Calculated properties

| Crystal | Symmetry | System | Functional | Remark | Result |
|---|---|---|---|---|---|
| Hf3Nb3TiC7 | No. 8 | neutral point defect V_C (site 2 of 7), periodic cell with 42 atoms | r2SCAN+SOC | - | density of states within about 0.4 eV of the Fermi energy 0.230 states/eV per atom |
| Hf3TaAl2C2 | No. 156 | - | r2SCAN+SOC | - | density of states within about 0.4 eV of the Fermi energy 0.306 states/eV per atom |
| CaNbSi2O7 | No. 5 | neutral point defect V_O (site 1 of 4), periodic cell with 33 atoms | v2-sregTM | - | density of states within about 0.4 eV of the Fermi energy 0.572 states/eV per atom |
| Zr2NiSi2 | C2/m | Ge substituting for Si (4-fold site), 1 in 12 | HSE06 hybrid DFT | - | density of states within about 0.4 eV of the Fermi energy 0.387 states/eV per atom |
| Mg6Sc11MnSi12 | No. 38 | - | HSE06 hybrid DFT | - | density of states within about 0.4 eV of the Fermi energy 0.297 states/eV per atom; spin polarization around the Fermi energy 8.03 %; maximum atom-resolved spin moment 4.337 μ_B |
| NbWCr2 | P4/mmm | - | BEEF-vdW | - | density of states within about 0.4 eV of the Fermi energy 0.661 states/eV per atom |
| TaMnRh6 | No. 123 | - | r2SCAN meta-GGA | - | density of states within about 0.4 eV of the Fermi energy 0.895 states/eV per atom; spin polarization around the Fermi energy 13.92 %; maximum atom-resolved spin moment 3.867 μ_B |
| Sr4Ca6PdIr3 | No. 1 | - | r2SCAN meta-GGA | - | density of states within about 0.4 eV of the Fermi energy 0.459 states/eV per atom; ΔE_mix vs. C2/m Sr2Ca3Ir2 and C2/m Sr2Ca3Pd2 -8.664 meV atom⁻¹ |
| VMo5Ge2 | No. 115 | - | rMS-RPBEl | - | density of states within about 0.4 eV of the Fermi energy 0.505 states/eV per atom |
| Y6BiAs2S3 | No. 2 | neutral point defect V_S (site 2 of 2), periodic cell with 36 atoms | optB88-vdW | - | density of states within about 0.4 eV of the Fermi energy 0.362 states/eV per atom |
| Ru2NiAgAl6 | No. 38 | neutral point defect V_Ru (next to 1 Ag, 9 Al and 4 Ru), periodic cell with 30 atoms | r2SCAN meta-GGA | - | density of states within about 0.4 eV of the Fermi energy 0.247 states/eV per atom |
| L12 Pt3Ag | - | point defect Ga_Pt, 8.33% Ga substitution | DFT (PBEsol) | - | density of states within about 0.4 eV of the Fermi energy 0.808 states/eV per atom |
| RhNiCu6 | No. 123 | point defect Ag_Cu (next to 8 Cu and 4 Rh), site fraction 1/24 | DFT-LDA | - | density of states within about 0.4 eV of the Fermi energy 0.781 states/eV per atom |
| CuGe2P3 | No. 44 | neutral point defect V_Cu, periodic cell with 30 atoms | r2SCAN meta-GGA | - | density of states within about 0.4 eV of the Fermi energy 0.125 states/eV per atom |
| Rh3NiAl4 | P4/mmm | Cu substituting for Rh (14-fold site), 1 in 12 | HSE06 hybrid DFT | - | density of states within about 0.4 eV of the Fermi energy 0.242 states/eV per atom |
| AgCuS6 | No. 2 | - | r2SCAN meta-GGA | - | density of states within about 0.4 eV of the Fermi energy 0.285 states/eV per atom |
| TiNi3Si4 | No. 26 | - | DFT-LDA | - | density of states within about 0.4 eV of the Fermi energy 0.451 states/eV per atom |
| Mg2YPd5 | I4/mmm | Pb substituting for Mg, 1 in 8 | HSE03 | - | density of states within about 0.4 eV of the Fermi energy 0.284 states/eV per atom |
| Ti5Nb5Mo2 | C2/m | neutral Ti vacancy (next to 6 Mo, 6 Nb and 2 Ti), 36-atom cell | HISS | - | density of states within about 0.4 eV of the Fermi energy 0.975 states/eV per atom |
| PtAu5Ag4 | P4/mmm | - | DFT (PBEsol) | doubtful | density of states within about 0.4 eV of the Fermi energy 0.366 states/eV per atom |
| Zr4TiC5 | No. 166 | - | r2SCAN meta-GGA | - | density of states within about 0.4 eV of the Fermi energy 0.143 states/eV per atom |
| La6IrCo | No. 148 | point defect Ni_Co, site fraction 1/4 | DFT (PBEsol) | - | density of states within about 0.4 eV of the Fermi energy 1.187 states/eV per atom |
| CaIrPtSi2 | P4/nmm | - | rMS-RPBEl | - | density of states within about 0.4 eV of the Fermi energy 0.355 states/eV per atom |
| Sc3ZrPd12 | No. 123 | point defect Ta_Sc (site 2 of 2), site fraction 1/6 | DFT (PBEsol) | - | density of states within about 0.4 eV of the Fermi energy 0.435 states/eV per atom |
| Pd3AuTe8 | No. 12 | - | mBEEF | - | density of states within about 0.4 eV of the Fermi energy 0.496 states/eV per atom |
| Au3Zn13 | Amm2 | neutral Zn-on-Au antisite (next to 1 Au and 11 Zn), 32-atom cell | r2SCAN meta-GGA | - | density of states within about 0.4 eV of the Fermi energy 0.280 states/eV per atom |
| MgTi4N5 | Immm | neutral N vacancy (site 2 of 3), 50-atom cell | DFT (PBEsol) | - | density of states within about 0.4 eV of the Fermi energy 0.319 states/eV per atom |
| MgZrSb2 | No. 164 | point defect Ag_Mg, site fraction 1/9 | r2SCAN+SOC | - | density of states within about 0.4 eV of the Fermi energy 0.304 states/eV per atom |
| Ti2MnPt2PdAl2 | No. 115 | - | r2SCAN meta-GGA | - | density of states within about 0.4 eV of the Fermi energy 0.481 states/eV per atom |
| Mg2Si | Pnma | As substituting for Si, 1 in 16 | vdW-DF2 | - | density of states within about 0.4 eV of the Fermi energy 0.188 states/eV per atom |
| B11 TiAu | - | point defect Pd_Ti, site fraction 1/16 | DFT (PBEsol) | - | density of states within about 0.4 eV of the Fermi energy 0.711 states/eV per atom |
| SrHf3As4 | No. 194 | point defect Sc_Hf (site 2 of 2), site fraction 1/18 | HSE06 hybrid DFT | - | density of states within about 0.4 eV of the Fermi energy 0.270 states/eV per atom |